r²SCAN run on LiAlSiC2 (P3m1) finished: formation energy per atom = -0.1 eV/atom